Compound; System; Method; Remark; ν̃_harm [cm^-1]
hydroxylated α-cristobalite SiO2(101) (single silanols, 4.9 OH/nm²); gain peak (mostly the O-H stretch of hydrogen-bonded OH bonded to Hf and Si) in the infrared difference spectrum (after less before, reacting groups only, field normal to the surface, 20 cm-1 line width) of the step O-HfI3* + H2O → O-HfI2(OH)* + HI (earlier: HfI4 binds at O-H and loses I as HI), in-plane cell area of 1.6 nm²; r2SCAN+rVV10; "such values missed their lab check in r2SCAN+rVV10; the product may have lower forms"; 3520